Calculated properties

[transition-state theory with Eckart tunneling on ωB97M-V//ωB97X-D3(BJ)] gas-phase protolysis Rh(MeCp)(chd) + HBr → Rh(chd)Br + MeCpH, MeCpH: 1-methylcyclopentadiene, chd: 1,3-cyclohexadiene (remark: this method missed its lab check on rates; a lower saddle may exist): log10 of the rate constant in cm³ molecule⁻¹ s⁻¹ (100 °C, high-pressure limit) = -23.6, log10 of the rate constant in cm³ molecule⁻¹ s⁻¹ (200 °C, high-pressure limit) = -21.6, log10 of the rate constant in cm³ molecule⁻¹ s⁻¹ (300 °C, high-pressure limit) = -20.2, log10 of the rate constant in cm³ molecule⁻¹ s⁻¹ (400 °C, high-pressure limit) = -19.2
[transition-state theory with Eckart tunneling on PBE0-D3(BJ)//ωB97X-D3(BJ)] abstraction Pt(CH3)2(CO)2(g) + O(g) → Pt(CH2)(CH3)(CO)2(g) + OH(g) (remark: not checked against measurements): log10 of the rate constant in cm³ molecule⁻¹ s⁻¹ (100 °C, high-pressure limit) = -11.1, log10 of the rate constant in cm³ molecule⁻¹ s⁻¹ (200 °C, high-pressure limit) = -11.2, log10 of the rate constant in cm³ molecule⁻¹ s⁻¹ (300 °C, high-pressure limit) = -11.3, log10 of the rate constant in cm³ molecule⁻¹ s⁻¹ (400 °C, high-pressure limit) = -11.3
[transition-state theory with Eckart tunneling on PBE0-D3(BJ)//ωB97X-D3(BJ)] protolytic ligand exchange Al(CH3CH(CH3)O)(CH3)2 + CH3SH → Al(CH3CH(CH3)O)(CH3S)(CH3) + CH4 in the gas phase (remark: the same calculation in ωB97M-V missed its lab check on rates): log10 of the rate constant in cm³ molecule⁻¹ s⁻¹ (100 °C, high-pressure limit) = -16.7, log10 of the rate constant in cm³ molecule⁻¹ s⁻¹ (200 °C, high-pressure limit) = -16.4, log10 of the rate constant in cm³ molecule⁻¹ s⁻¹ (300 °C, high-pressure limit) = -16.2, log10 of the rate constant in cm³ molecule⁻¹ s⁻¹ (400 °C, high-pressure limit) = -16.1
[transition-state theory with Eckart tunneling on r2SCAN-D4//ωB97X-D3(BJ)] MoBr4 + HCl → MoBr3Cl + HBr (gas-phase protonolysis) (remark: the same calculation in ωB97M-V missed its lab check on rates; part of the path wasn't followed, so the barrier may be higher): log10 of the rate constant in cm³ molecule⁻¹ s⁻¹ (100 °C, high-pressure limit) = -21.2, log10 of the rate constant in cm³ molecule⁻¹ s⁻¹ (200 °C, high-pressure limit) = -19.2, log10 of the rate constant in cm³ molecule⁻¹ s⁻¹ (300 °C, high-pressure limit) = -17.9, log10 of the rate constant in cm³ molecule⁻¹ s⁻¹ (400 °C, high-pressure limit) = -17.0
[transition-state theory with Eckart tunneling on PBE0-D3(BJ)//ωB97X-D3(BJ)] Cp2MoH2 + SiCl4 → Cp2Mo(H)Cl + SiHCl3 exchange in the gas phase (remark: not checked against measurements): log10 of the rate constant in cm³ molecule⁻¹ s⁻¹ (100 °C, high-pressure limit) = -33.2, log10 of the rate constant in cm³ molecule⁻¹ s⁻¹ (200 °C, high-pressure limit) = -29.4, log10 of the rate constant in cm³ molecule⁻¹ s⁻¹ (300 °C, high-pressure limit) = -26.9, log10 of the rate constant in cm³ molecule⁻¹ s⁻¹ (400 °C, high-pressure limit) = -25.1
[transition-state theory with Eckart tunneling on r2SCAN-D4//ωB97X-D3(BJ)] formation of Pt(N(CH3)2)(CH3)(CO)2 and SiH3CH3 from Pt(CH3)2(CO)2 and SiH3N(CH3)2 by gas-phase ligand exchange (remark: not checked against measurements): log10 of the rate constant in cm³ molecule⁻¹ s⁻¹ (100 °C, high-pressure limit) = -42.4, log10 of the rate constant in cm³ molecule⁻¹ s⁻¹ (200 °C, high-pressure limit) = -37.1, log10 of the rate constant in cm³ molecule⁻¹ s⁻¹ (300 °C, high-pressure limit) = -33.6, log10 of the rate constant in cm³ molecule⁻¹ s⁻¹ (400 °C, high-pressure limit) = -31.1
[transition-state theory with Eckart tunneling on PBE0-D3(BJ)//ωB97X-D3(BJ)] SiF2(CH3)2 + HF → SiF3CH3 + CH4 (gas-phase protonolysis) (remark: the same calculation in ωB97M-V missed its lab check on rates): log10 of the rate constant in cm³ molecule⁻¹ s⁻¹ (100 °C, high-pressure limit) = -31.3, log10 of the rate constant in cm³ molecule⁻¹ s⁻¹ (200 °C, high-pressure limit) = -27.5, log10 of the rate constant in cm³ molecule⁻¹ s⁻¹ (300 °C, high-pressure limit) = -25.0, log10 of the rate constant in cm³ molecule⁻¹ s⁻¹ (400 °C, high-pressure limit) = -23.2
[transition-state theory with Eckart tunneling on PW6B95-D3(BJ)//ωB97X-D3(BJ)] RuHCl(CO)3 + SiH4 → RuH2(CO)3 + SiH3Cl (gas-phase ligand exchange) (remark: not checked against measurements; overstated, as the saddle lies below the reactants): log10 of the rate constant in cm³ molecule⁻¹ s⁻¹ (100 °C, high-pressure limit) = -15.4, log10 of the rate constant in cm³ molecule⁻¹ s⁻¹ (200 °C, high-pressure limit) = -15.1, log10 of the rate constant in cm³ molecule⁻¹ s⁻¹ (300 °C, high-pressure limit) = -14.8, log10 of the rate constant in cm³ molecule⁻¹ s⁻¹ (400 °C, high-pressure limit) = -14.6
[transition-state theory with Eckart tunneling on PBE0-D3(BJ)//ωB97X-D3(BJ)] gas-phase protolysis Hf(N(CH3)2)3Cp + N2H4 → Hf(N(CH3)2)3(NH2NH) + CpH (remark: the same calculation in ωB97M-V missed its lab check on rates): log10 of the rate constant in cm³ molecule⁻¹ s⁻¹ (100 °C, high-pressure limit) = -25.0, log10 of the rate constant in cm³ molecule⁻¹ s⁻¹ (200 °C, high-pressure limit) = -23.0, log10 of the rate constant in cm³ molecule⁻¹ s⁻¹ (300 °C, high-pressure limit) = -21.6, log10 of the rate constant in cm³ molecule⁻¹ s⁻¹ (400 °C, high-pressure limit) = -20.6
[transition-state theory with Eckart tunneling on CCSD(T)//ωB97X-D3(BJ)] protolytic ligand exchange Al(CH3CH(CH3)O)(CH3)Cl + HCl → Al(CH3CH(CH3)O)Cl2 + CH4 in the gas phase (remark: the same calculation in ωB97M-V missed its lab check on rates): log10 of the rate constant in cm³ molecule⁻¹ s⁻¹ (100 °C, high-pressure limit) = -17.0, log10 of the rate constant in cm³ molecule⁻¹ s⁻¹ (200 °C, high-pressure limit) = -16.3, log10 of the rate constant in cm³ molecule⁻¹ s⁻¹ (300 °C, high-pressure limit) = -15.7, log10 of the rate constant in cm³ molecule⁻¹ s⁻¹ (400 °C, high-pressure limit) = -15.3
[transition-state theory with Eckart tunneling on r2SCAN-D4//ωB97X-D3(BJ)] gas-phase protolysis InCp + CH3SH → In(CH3S) + CpH (remark: the same calculation in ωB97M-V missed its lab check on rates): log10 of the rate constant in cm³ molecule⁻¹ s⁻¹ (100 °C, high-pressure limit) = -19.1, log10 of the rate constant in cm³ molecule⁻¹ s⁻¹ (200 °C, high-pressure limit) = -17.9, log10 of the rate constant in cm³ molecule⁻¹ s⁻¹ (300 °C, high-pressure limit) = -17.2, log10 of the rate constant in cm³ molecule⁻¹ s⁻¹ (400 °C, high-pressure limit) = -16.6
[transition-state theory with Eckart tunneling on PBE0-D3(BJ)//ωB97X-D3(BJ) (ωB97X-V for some structures)] the gas-phase oxygen transfer MoCp(CO)(NO) + N2O → MoOCp(CO)(NO) + N2 (remark: the same calculation in ωB97M-V missed its lab check on rates; overstated, as the saddle lies below the reactants; a far lower saddle may exist): log10 of the rate constant in cm³ molecule⁻¹ s⁻¹ (100 °C, high-pressure limit) = -15.1, log10 of the rate constant in cm³ molecule⁻¹ s⁻¹ (200 °C, high-pressure limit) = -14.9, log10 of the rate constant in cm³ molecule⁻¹ s⁻¹ (300 °C, high-pressure limit) = -14.7, log10 of the rate constant in cm³ molecule⁻¹ s⁻¹ (400 °C, high-pressure limit) = -14.6